First-principles data

DD-RSH-CAM run on Al2BP3 (#119), under +6.75% shear between [110] and [001] finished: calculated electronic band gap = 1.3 eV
HSE06 run on lanthanum yttrium oxide (#12) finished: calculated electronic band gap = 5.5 eV